| formula | system | method | remark | ¹⁷⁷Hf Fermi contact hyperfine interaction [MHz] | ¹⁷⁷Hf anisotropic hyperfine parameter b (A∥ = a + 2b) [MHz] |
|---|---|---|---|---|---|
| m-hafnium(IV) oxide | tantalum-nitrogen pair (Ta_{Hf}–N_{i}), charge +1, spin 1/2, about C1 symmetry, nucleus: Hf with 6 O at 2.03 to 2.24 Å and 1 N at 2.20 Å, 2.2 Å from the atom with the most spin | PBEsol on HSE06 geometries | hardly checked against measurements for such a metal; this charge is never the stable one; the isotropic part lacks core polarization | 8.73 | 1.41 |